| Compound | Symmetry | Case | Functional | Remark | Result | measured |
|---|---|---|---|---|---|---|
| NaCuO | I4/mmm, No. 139 | neutral oxygen vacancy, supercell size: 36 atoms, reference: pure elements | DFT (PBEsol) | - | defect formation energy 4.0 eV | - |
| Zr₃N₂ | R-3c, No. 167 | substitutional oxygen on the nitrogen site, substitution level 1/12 | DFT (PBE) | - | density of states within about 0.4 eV of the Fermi level 0.451 states/eV per atom | - |
| ThFePb | P-62m, No. 189 | - | SevenNet-0 (machine-learned potential) | - | volume 22 Å³ per atom | - |
| SnSiO4 | Cmmm | - | DFT (PBE) | - | computed band gap 1.9 eV | - |
| TiRuAgAl | F-43m | (110) surface, 8.9 Å film | DFT (PBE) | - | density of states within about 0.2 eV of the Fermi level 0.841 states/eV per atom | - |
| SnSi2Ge3 | P3m1 | - | DFT (PBEsol) | without LO-TO splitting | top optical phonon 392 cm⁻¹ | - |
| AlGaO₃ | R3c, No. 161 | - | DFT-LDA | - | highest zone-centre vibration of the computed cell 730.4 cm⁻¹ | - |
| (010)-oriented monoclinic Ga₂S₃ surface | Cc, No. 9 | 6.4 Å thick film | DFT (PBE) | - | electron affinity 3.8 eV | - |
| (010)-oriented PtPd₃Ni₂Si₃ surface | Amm2, No. 38 | 10.6 Å thick film | DFT (PBE) | - | density of states within about 0.2 eV of the Fermi level 0.310 states/eV per atom | - |
| Ta₂O₅ | Pbam, No. 55 | - | DFT (r2SCAN) | - | energy of formation -3.0 eV per atom | Ta2O5 (β, orthorhombic): formation enthalpy -2047.3 kJ/mol |
| AlCl₃ | - | 2D sheet | DFT-LDA | - | electron affinity 2.5 eV | - |
| θ-TaN | P-6m2 | (11-20) surface, 10.2 Å film | DFT (r2SCAN) | - | mean distance to the nearest neighbour 2.166 Å; distance between the film's outermost nuclei 8.654 Å; shortest distance between two atoms 2.055 Å | - |